Relaxed structures from a DFT study of these cases:
- RuO4 adsorbed on a full inhibitor layer of isopropanol (bound by iPrOH → C3H7O* + ½ H2; 3.4 per nm²) on bare Cu(111)
- the reaction RuO4 → RuO3* + O* at a full inhibitor layer of isopropanol (bound by iPrOH → C3H7O* + ½ H2; 3.4 per nm²) on bare Cu(111)
- RuO4 adsorbed on a full inhibitor layer of isopropanol (bound by iPrOH → C3H7O* + ½ H2; 3.4 per nm²), less one molecule per cell, on bare Cu(111)
- the reaction RuO4 → RuO3* + O* at a full inhibitor layer of isopropanol (bound by iPrOH → C3H7O* + ½ H2; 3.4 per nm²), less one molecule per cell, on bare Cu(111)

They can include metastable forms and reference structures, such as a clean host or a free molecule. Learned potentials proposed many of the starting structures, and made any amorphous part.

A slab (C15Cu108H35O9Ru, net moment 1.5 μB), relaxed in r2SCAN+rVV10 with the first 54 atoms held:
168
Lattice="13.0813 0 0 -6.5407 11.3288 0 0 0 22.5" pbc="T T F"
Cu 2.907 0 6
Cu 7.267 0 6
Cu 11.628 0 6
Cu 0.727 1.259 6
Cu 5.087 1.259 6
Cu 9.448 1.259 6
Cu -1.454 2.518 6
Cu 2.907 2.518 6
Cu 7.267 2.518 6
Cu 0.727 3.776 6
Cu 5.087 3.776 6
Cu 9.448 3.776 6
Cu -1.454 5.035 6
Cu 2.907 5.035 6
Cu 7.267 5.035 6
Cu -3.634 6.294 6
Cu 0.727 6.294 6
Cu 5.087 6.294 6
Cu -1.454 7.553 6
Cu 2.907 7.553 6
Cu 7.267 7.553 6
Cu -3.634 8.811 6
Cu 0.727 8.811 6
Cu 5.087 8.811 6
Cu -5.814 10.07 6
Cu -1.453 10.07 6
Cu 2.907 10.07 6
Cu 1.454 0 8.056
Cu 5.814 0 8.056
Cu 10.174 0 8.056
Cu -0.727 1.259 8.056
Cu 3.634 1.259 8.056
Cu 7.994 1.259 8.056
Cu 1.454 2.518 8.056
Cu 5.814 2.518 8.056
Cu 10.174 2.518 8.056
Cu -0.727 3.776 8.056
Cu 3.634 3.776 8.056
Cu 7.994 3.776 8.056
Cu -2.907 5.035 8.056
Cu 1.454 5.035 8.056
Cu 5.814 5.035 8.056
Cu -0.727 6.294 8.056
Cu 3.634 6.294 8.056
Cu 7.994 6.294 8.056
Cu -2.907 7.553 8.056
Cu 1.454 7.553 8.056
Cu 5.814 7.553 8.056
Cu -5.087 8.811 8.056
Cu -0.727 8.811 8.056
Cu 3.634 8.811 8.056
Cu -2.907 10.07 8.056
Cu 1.454 10.07 8.056
Cu 5.814 10.07 8.056
Cu 2.178 1.245 10.083
Cu 6.541 1.234 10.082
Cu 10.889 1.227 10.121
Cu -0.018 2.508 10.136
Cu 4.348 2.517 10.09
Cu 8.727 2.503 10.093
Cu 2.18 3.755 10.114
Cu 6.531 3.78 10.088
Cu 10.893 3.76 10.064
Cu 0.011 5.019 10.086
Cu 4.345 4.998 10.133
Cu 8.711 5.014 10.13
Cu -2.204 6.307 10.126
Cu 2.171 6.266 10.087
Cu 6.54 6.275 10.089
Cu 0.007 7.535 10.122
Cu 8.704 7.531 10.077
Cu 4.363 7.554 10.094
Cu -2.165 8.802 10.085
Cu 2.148 8.797 10.098
Cu 6.529 8.797 10.126
Cu -4.389 10.063 10.112
Cu 4.352 10.057 10.084
Cu -2.197 11.282 10.104
Cu 6.528 11.319 10.102
Cu 8.697 0.009 10.158
Cu -0.002 10.076 10.155
Cu 5.046 1.206 12.037
Cu 7.299 2.524 12.035
Cu -1.454 5.035 12.049
Cu -3.637 8.791 12.045
Cu 11.592 -0.001 12.124
Cu -1.425 2.509 12.144
Cu 9.457 3.81 12.113
Cu 5.052 6.289 12.081
Cu 2.91 7.542 12.087
Cu 7.234 7.564 12.121
Cu 2.882 10.042 12.094
Cu 9.433 1.2 12.209
Cu 0.674 1.251 12.158
Cu 2.948 2.518 12.181
Cu 0.684 3.736 12.159
Cu 5.079 3.75 12.221
Cu 2.97 5.02 12.172
Cu 7.214 4.991 12.17
Cu -3.589 6.295 12.185
Cu 0.73 6.305 12.15
Cu -1.475 7.492 12.153
Cu 5.018 8.738 12.183
Cu 0.802 8.798 12.193
Cu -5.773 10.03 12.177
Cu -1.507 10.08 12.198
Cu -3.643 11.252 12.207
Cu 7.261 0.009 12.31
O 2.15 1.241 13.304
O 10.192 2.601 13.517
O 1.462 4.988 13.504
O 7.948 6.303 13.496
O -0.721 8.754 13.49
O 5.79 10.048 13.493
O 6.52 3.456 13.679
O 7.225 0.477 14.204
Ru 5.957 1.758 14.244
H -1.275 4.497 14.438
H 10.136 5.016 14.728
H 5.782 7.241 14.697
H 5.798 5.473 14.844
H 3.812 11.279 14.794
H -0.27 0.893 14.926
C 10.433 2.89 14.908
C 1.539 4.958 14.947
C 7.741 6.37 14.914
H 3.082 6.478 14.94
H 1.307 7.927 14.95
C -0.756 8.55 14.921
H 3.594 9.525 14.88
C 5.654 10.165 14.922
H 8.138 8.483 14.966
H -2.638 9.607 15.025
H 2.128 2.884 15.116
H 0.383 3.139 15.061
C -2.166 4.321 15.054
H 3.67 4.806 15.053
H -1.146 7.533 15.079
H 11.229 2.21 15.239
C 6.256 6.394 15.206
H -3.521 7.466 15.229
H -5.488 11.098 15.171
O 4.62 1.641 15.288
H 8.16 5.451 15.343
H 0.737 5.614 15.313
H 1.043 9.651 15.298
C 4.19 10.361 15.259
H 8.368 3.265 15.366
C 1.321 3.544 15.445
C 2.886 5.496 15.38
C 8.495 7.567 15.449
H 5.995 9.217 15.353
C 6.546 11.283 15.415
C 0.657 8.642 15.461
H -1.238 10.557 15.533
H 8.858 1.589 15.61
C -1.684 9.563 15.556
C 9.181 2.625 15.717
H -1.907 4.545 16.092
H 6.065 6.479 16.279
H 4.038 10.433 16.339
H 12.989 0.079 16.496
H 1.282 3.532 16.537
H 2.938 5.582 16.468
H 8.371 7.67 16.53
H 0.675 8.422 16.532
H -1.882 9.299 16.598
H 9.363 2.834 16.774

A slab (C12Cu108H28O8Ru), relaxed in r2SCAN+rVV10 with the first 54 atoms held:
157
Lattice="13.0813 0 0 -6.5407 11.3288 0 0 0 22.5" pbc="T T F"
Cu 2.907 0 6
Cu 7.267 0 6
Cu 11.628 0 6
Cu 0.727 1.259 6
Cu 5.087 1.259 6
Cu 9.448 1.259 6
Cu -1.454 2.518 6
Cu 2.907 2.518 6
Cu 7.267 2.518 6
Cu 0.727 3.776 6
Cu 5.087 3.776 6
Cu 9.448 3.776 6
Cu -1.454 5.035 6
Cu 2.907 5.035 6
Cu 7.267 5.035 6
Cu -3.634 6.294 6
Cu 0.727 6.294 6
Cu 5.087 6.294 6
Cu -1.454 7.553 6
Cu 2.907 7.553 6
Cu 7.267 7.553 6
Cu -3.634 8.811 6
Cu 0.727 8.811 6
Cu 5.087 8.811 6
Cu -5.814 10.07 6
Cu -1.453 10.07 6
Cu 2.907 10.07 6
Cu 1.454 0 8.056
Cu 5.814 0 8.056
Cu 10.174 0 8.056
Cu -0.727 1.259 8.056
Cu 3.634 1.259 8.056
Cu 7.994 1.259 8.056
Cu 1.454 2.518 8.056
Cu 5.814 2.518 8.056
Cu 10.174 2.518 8.056
Cu -0.727 3.776 8.056
Cu 3.634 3.776 8.056
Cu 7.994 3.776 8.056
Cu -2.907 5.035 8.056
Cu 1.454 5.035 8.056
Cu 5.814 5.035 8.056
Cu -0.727 6.294 8.056
Cu 3.634 6.294 8.056
Cu 7.994 6.294 8.056
Cu -2.907 7.553 8.056
Cu 1.454 7.553 8.056
Cu 5.814 7.553 8.056
Cu -5.087 8.811 8.056
Cu -0.727 8.811 8.056
Cu 3.634 8.811 8.056
Cu -2.907 10.07 8.056
Cu 1.454 10.07 8.056
Cu 5.814 10.07 8.056
Cu 6.53 1.248 10.13
Cu 10.9 1.237 10.116
Cu 2.178 1.25 10.067
Cu -0.012 2.517 10.134
Cu 4.365 2.485 10.11
Cu 8.706 2.489 10.075
Cu -2.169 3.757 10.074
Cu 2.165 3.772 10.099
Cu 6.541 3.767 10.095
Cu -0.005 5.027 10.125
Cu 4.331 5.022 10.093
Cu 8.704 5.048 10.093
Cu -2.204 6.274 10.107
Cu 2.172 6.264 10.099
Cu 6.539 6.283 10.119
Cu 0.003 7.521 10.097
Cu 8.715 7.545 10.12
Cu 4.361 7.561 10.106
Cu -2.197 8.822 10.12
Cu 2.171 8.792 10.07
Cu 6.537 8.796 10.136
Cu -4.382 10.053 10.127
Cu -0.011 10.066 10.089
Cu 4.364 10.055 10.087
Cu -2.17 11.315 10.1
Cu 2.169 11.322 10.126
Cu 6.535 11.307 10.089
Cu 9.442 3.761 11.974
Cu 2.894 0.017 12.097
Cu 0.757 1.249 12.095
Cu 2.9 2.484 12.105
Cu 5.034 3.771 12.098
Cu -1.424 5.03 12.144
Cu 5.05 6.266 12.107
Cu 2.896 7.548 12.1
Cu -1.423 7.571 12.078
Cu 0.745 8.787 12.095
Cu 2.883 10.023 12.087
Cu 5.076 11.318 12.107
Cu 9.439 1.191 12.181
Cu 5.039 1.313 12.2
Cu -1.414 2.474 12.191
Cu 7.234 2.49 12.15
Cu 0.705 3.694 12.181
Cu 2.953 5.027 12.179
Cu 7.192 5.028 12.185
Cu -3.637 6.316 12.196
Cu 0.698 6.351 12.184
Cu 7.185 7.505 12.175
Cu 5.025 8.726 12.201
Cu -3.598 8.855 12.185
Cu -1.467 10.021 12.173
Cu -5.758 10.094 12.193
Cu 0.786 11.299 12.165
O 7.899 3.745 13.527
O -2.797 5.028 13.53
O 1.436 5.01 13.481
O 8.624 7.689 13.535
O 5.768 10.069 13.496
O -0.705 11.315 13.491
O 10.253 2.319 13.575
Ru 9.466 3.701 14.64
H 3.561 10.985 14.747
H 12.164 1.091 14.849
C 1.459 4.993 14.919
C -4.27 7.489 14.945
H 3.697 9.219 14.919
H 0.981 9.823 14.938
C 5.583 10.27 14.909
C -0.613 11.265 14.925
H 0.687 0.339 14.991
H 7.781 1.018 15.01
H -0.348 3.822 15.032
H 7.434 5.832 15
H 3.062 6.433 15.002
H -0.639 9.102 14.951
H 6.344 2.052 15.068
H -0.607 5.57 15.116
H -3.395 6.834 15.062
H 1.435 7.135 15.097
H -3.091 9.276 15.144
H 2.106 4.154 15.21
C 4.108 10.178 15.247
H 4.901 0.031 15.307
C 12.725 0.273 15.313
C -0.034 9.926 15.339
C 6.763 1.103 15.409
C 0.053 4.757 15.433
C 2.059 6.294 15.415
H 6.699 7.399 15.364
H 6.119 9.456 15.411
C 7.594 6.786 15.51
H -4.816 9.514 15.452
C -3.98 8.827 15.596
O 9.449 3.734 16.31
H 3.951 10.276 16.324
H 12.686 0.401 16.397
H 0.014 9.842 16.427
H 6.823 1.118 16.499
H 0.039 4.7 16.523
H 2.125 6.301 16.505
H 7.719 6.585 16.576
H -3.803 8.706 16.667

A slab (C12Cu108H28O8Ru), relaxed in r2SCAN+rVV10 with the first 54 atoms held:
157
Lattice="13.0813 0 0 -6.5407 11.3288 0 0 0 22.5" pbc="T T F"
Cu 2.907 0 6
Cu 7.267 0 6
Cu 11.628 0 6
Cu 0.727 1.259 6
Cu 5.087 1.259 6
Cu 9.448 1.259 6
Cu -1.454 2.518 6
Cu 2.907 2.518 6
Cu 7.267 2.518 6
Cu 0.727 3.776 6
Cu 5.087 3.776 6
Cu 9.448 3.776 6
Cu -1.454 5.035 6
Cu 2.907 5.035 6
Cu 7.267 5.035 6
Cu -3.634 6.294 6
Cu 0.727 6.294 6
Cu 5.087 6.294 6
Cu -1.454 7.553 6
Cu 2.907 7.553 6
Cu 7.267 7.553 6
Cu -3.634 8.811 6
Cu 0.727 8.811 6
Cu 5.087 8.811 6
Cu -5.814 10.07 6
Cu -1.453 10.07 6
Cu 2.907 10.07 6
Cu 1.454 0 8.056
Cu 5.814 0 8.056
Cu 10.174 0 8.056
Cu -0.727 1.259 8.056
Cu 3.634 1.259 8.056
Cu 7.994 1.259 8.056
Cu 1.454 2.518 8.056
Cu 5.814 2.518 8.056
Cu 10.174 2.518 8.056
Cu -0.727 3.776 8.056
Cu 3.634 3.776 8.056
Cu 7.994 3.776 8.056
Cu -2.907 5.035 8.056
Cu 1.454 5.035 8.056
Cu 5.814 5.035 8.056
Cu -0.727 6.294 8.056
Cu 3.634 6.294 8.056
Cu 7.994 6.294 8.056
Cu -2.907 7.553 8.056
Cu 1.454 7.553 8.056
Cu 5.814 7.553 8.056
Cu -5.087 8.811 8.056
Cu -0.727 8.811 8.056
Cu 3.634 8.811 8.056
Cu -2.907 10.07 8.056
Cu 1.454 10.07 8.056
Cu 5.814 10.07 8.056
Cu 2.17 1.249 10.074
Cu 6.532 1.24 10.097
Cu 10.897 1.222 10.116
Cu -0.011 2.517 10.109
Cu 4.361 2.491 10.101
Cu 8.74 2.494 10.109
Cu 2.171 3.773 10.091
Cu 6.542 3.78 10.084
Cu 10.887 3.774 10.103
Cu -0.017 5.011 10.121
Cu 4.335 5.04 10.124
Cu 8.708 5.028 10.129
Cu -2.19 6.28 10.093
Cu 2.157 6.265 10.092
Cu 6.532 6.285 10.097
Cu -0.012 7.527 10.114
Cu 4.37 7.544 10.122
Cu 8.706 7.53 10.106
Cu -2.161 8.807 10.117
Cu 2.178 8.796 10.062
Cu 6.539 8.794 10.118
Cu -4.381 10.06 10.099
Cu -0.012 10.069 10.087
Cu 4.368 10.062 10.104
Cu -2.175 11.317 10.097
Cu 2.165 11.326 10.122
Cu 6.516 11.311 10.105
Cu 2.89 0.004 12.095
Cu 0.744 1.247 12.098
Cu 2.899 2.482 12.096
Cu 7.234 2.516 12.065
Cu 11.632 2.503 12.116
Cu 5.063 3.75 12.095
Cu 2.887 7.549 12.089
Cu -3.633 8.835 12.095
Cu 0.743 8.804 12.074
Cu 2.882 10.014 12.091
Cu 0.768 11.307 12.147
Cu 11.625 0.028 12.201
Cu 9.434 1.175 12.196
Cu 5.041 1.315 12.184
Cu 0.695 3.686 12.162
Cu 9.397 3.776 12.159
Cu -1.451 4.98 12.185
Cu 2.945 5.002 12.182
Cu 7.25 4.995 12.159
Cu -3.63 6.311 12.183
Cu 5.028 6.27 12.185
Cu 0.712 6.355 12.155
Cu -1.424 7.606 12.22
Cu 7.315 7.566 12.153
Cu 5.024 8.748 12.156
Cu -1.487 10.029 12.165
Cu -5.735 10.066 12.171
O -2.131 6.3 13.345
O 1.392 5.019 13.451
O 6.534 6.317 13.508
O 5.838 9.987 13.468
O -0.716 11.327 13.469
O 9.056 3.784 14.04
O 9.59 0.982 14.11
Ru 10.393 2.594 14.303
H 5.159 4.546 14.885
C 1.333 5.018 14.893
C 6.544 6.198 14.945
C 5.952 9.855 14.901
H 1.186 10.212 14.933
C -0.681 11.285 14.907
H 1.267 2.87 14.999
H 6.875 4.075 14.984
H 1.712 7.139 14.99
H 4.099 8.768 15.035
H -0.264 9.176 14.985
H -5.43 11.174 14.981
H 3.849 0.721 15.051
H 2.906 3.562 15.086
H 8.661 5.842 15.102
H 3.165 6.127 15.108
H 8.216 7.556 15.118
H 6.567 8.965 15.073
H -2.573 10.278 15.085
H 6.328 0.894 15.233
H 0.273 5.115 15.158
H 12.636 0.649 15.276
O -1.371 2.885 15.315
C 6.127 4.793 15.332
H 5.798 6.913 15.318
C 0.177 10.114 15.342
H 3.943 10.517 15.298
C 1.864 3.693 15.399
C 2.114 6.211 15.406
C -2.103 11.207 15.425
C 7.922 6.56 15.462
C 4.572 9.644 15.488
C 6.67 11.067 15.455
H 6.038 4.704 16.418
H 0.249 10.069 16.431
H 1.816 3.649 16.489
H 2.065 6.269 16.495
H -6.263 10.964 16.533
H -2.122 11.227 16.517
H 7.933 6.556 16.555
H 4.636 9.481 16.567

A slab (C12Cu108H28O8Ru, net moment 1.7 μB), relaxed in r2SCAN+rVV10 with the first 54 atoms held:
157
Lattice="13.0813 0 0 -6.5407 11.3288 0 0 0 22.5" pbc="T T F"
Cu 2.907 0 6
Cu 7.267 0 6
Cu 11.628 0 6
Cu 0.727 1.259 6
Cu 5.087 1.259 6
Cu 9.448 1.259 6
Cu -1.454 2.518 6
Cu 2.907 2.518 6
Cu 7.267 2.518 6
Cu 0.727 3.776 6
Cu 5.087 3.776 6
Cu 9.448 3.776 6
Cu -1.454 5.035 6
Cu 2.907 5.035 6
Cu 7.267 5.035 6
Cu -3.634 6.294 6
Cu 0.727 6.294 6
Cu 5.087 6.294 6
Cu -1.454 7.553 6
Cu 2.907 7.553 6
Cu 7.267 7.553 6
Cu -3.634 8.811 6
Cu 0.727 8.811 6
Cu 5.087 8.811 6
Cu -5.814 10.07 6
Cu -1.453 10.07 6
Cu 2.907 10.07 6
Cu 1.454 0 8.056
Cu 5.814 0 8.056
Cu 10.174 0 8.056
Cu -0.727 1.259 8.056
Cu 3.634 1.259 8.056
Cu 7.994 1.259 8.056
Cu 1.454 2.518 8.056
Cu 5.814 2.518 8.056
Cu 10.174 2.518 8.056
Cu -0.727 3.776 8.056
Cu 3.634 3.776 8.056
Cu 7.994 3.776 8.056
Cu -2.907 5.035 8.056
Cu 1.454 5.035 8.056
Cu 5.814 5.035 8.056
Cu -0.727 6.294 8.056
Cu 3.634 6.294 8.056
Cu 7.994 6.294 8.056
Cu -2.907 7.553 8.056
Cu 1.454 7.553 8.056
Cu 5.814 7.553 8.056
Cu -5.087 8.811 8.056
Cu -0.727 8.811 8.056
Cu 3.634 8.811 8.056
Cu -2.907 10.07 8.056
Cu 1.454 10.07 8.056
Cu 5.814 10.07 8.056
Cu 2.17 1.249 10.074
Cu 6.53 1.238 10.093
Cu 10.9 1.22 10.111
Cu -0.008 2.518 10.107
Cu 4.361 2.491 10.102
Cu 8.74 2.497 10.111
Cu 2.172 3.773 10.091
Cu 6.542 3.78 10.083
Cu 10.886 3.774 10.101
Cu -0.016 5.01 10.122
Cu 4.336 5.04 10.125
Cu 8.711 5.022 10.137
Cu -2.19 6.281 10.091
Cu 2.157 6.265 10.092
Cu 6.532 6.285 10.097
Cu -0.011 7.527 10.113
Cu 4.371 7.543 10.123
Cu 8.705 7.529 10.105
Cu -2.162 8.806 10.115
Cu 2.179 8.796 10.063
Cu 6.539 8.793 10.118
Cu -4.382 10.06 10.098
Cu -0.013 10.067 10.087
Cu 4.368 10.063 10.108
Cu -2.177 11.317 10.097
Cu 2.162 11.325 10.12
Cu 6.514 11.311 10.111
Cu 2.888 0.003 12.095
Cu 0.746 1.246 12.101
Cu -1.442 2.508 12.099
Cu 2.898 2.482 12.097
Cu 7.233 2.514 12.059
Cu 5.063 3.749 12.096
Cu 2.887 7.548 12.091
Cu -3.636 8.835 12.093
Cu 0.743 8.803 12.075
Cu 2.878 10.012 12.092
Cu 0.762 11.307 12.146
Cu 11.619 0.036 12.222
Cu 9.425 1.182 12.176
Cu 5.039 1.314 12.183
Cu 0.697 3.688 12.163
Cu 9.395 3.765 12.188
Cu -1.456 4.983 12.179
Cu 2.947 5.003 12.183
Cu 7.248 4.99 12.156
Cu -3.631 6.311 12.182
Cu 5.03 6.27 12.189
Cu 0.713 6.354 12.159
Cu -1.423 7.61 12.217
Cu 7.313 7.564 12.153
Cu 5.021 8.748 12.156
Cu -1.49 10.029 12.164
Cu -5.738 10.065 12.169
O -2.132 6.305 13.339
O 1.398 5.017 13.451
O 6.544 6.306 13.509
O 5.842 9.974 13.469
O -0.72 11.326 13.47
O 9.801 0.846 14.073
O 9.15 3.77 14.109
Ru 10.424 2.525 14.312
H 5.184 4.522 14.881
C 1.349 5.006 14.895
C 6.566 6.176 14.946
C 5.99 9.813 14.898
H 1.174 10.202 14.938
C -0.693 11.276 14.908
H 3.835 0.711 15.046
H 1.309 2.859 14.994
H 6.902 4.053 14.966
H 1.706 7.132 14.995
H 4.153 8.697 15.041
H 6.622 8.928 15.034
H -0.276 9.168 14.98
H -5.409 11.15 14.971
H 2.943 3.571 15.067
H 8.685 5.82 15.095
H 3.169 6.135 15.108
H 8.239 7.534 15.116
H -2.586 10.269 15.072
H 6.312 0.885 15.241
H 0.29 5.085 15.167
H 12.656 0.602 15.319
O -1.277 2.826 15.279
C 6.154 4.767 15.324
H 5.82 6.887 15.329
C 0.163 10.104 15.343
C 1.903 3.687 15.389
C 2.118 6.207 15.408
H 3.984 10.433 15.372
C -2.117 11.196 15.418
C 7.946 6.537 15.458
C 4.629 9.563 15.514
C 6.703 11.021 15.464
H 6.072 4.669 16.409
H 0.23 10.055 16.432
H 1.865 3.639 16.48
H 2.07 6.262 16.498
H -6.204 10.893 16.534
H -2.142 11.21 16.51
H 7.96 6.53 16.551
H 4.727 9.361 16.583
